reaction Al(hfac)(CH3)* → Al(hfac)* + CH3* on Al-terminated θ-CuAl2(001), hfac: hexafluoroacetylacetonate by rev-vdW-DF2 -> Al-C separation at the saddle point for the dissociating bond 2.51 Å, ν‡ (magnitude of the imaginary frequency, fixed slab) 103 cm^-1, Bader charge on the adsorbate in the transition state (net) -2.17 e, ZPE correction to E_a,fwd 0.00 eV
PH3/fluorinated α-Al2O3(0001) (15.3 bridging F nm⁻²), intact molecule, surface coverage 0.73 nm^-2 by r2SCAN+rVV10 -> net atoms-in-molecules (Bader) charge on the adsorbate 0.02 e, vacuum level shift upon adsorption -0.04 eV
O at the asymmetric 35.4° grain boundary (1 -4 1)/(-11 -4 5) (Σ27) in bcc Mo, lowest-energy configuration found, 1.58 solute atoms/nm² by r2SCAN + Landauer transport (remark: this method missed its lab check on pure metals' clean boundaries; the solute changed the boundary's structure) -> added area-specific resistance vs. the undoped boundary 0.109 fΩ m², resistance-area product 1.05 fΩ m², average probability that an electron coming from the (1 -4 1) grain is reflected 56.6 %, average probability that an electron coming from the (-11 -4 5) grain is reflected 55.9 %, area-normalised Landauer conductance, G/A 0.5338 ×10¹⁵ S/m²
the reaction Ta(C2H5)I4* + H* → TaI4* + C2H6* on Al-terminated Al3Ta(110) by r2SCAN+rVV10//rev-vdW-DF2 (remark: this method puts whole depositions too far uphill) -> ΔE_rxn (species adsorbed separately) -1.65 eV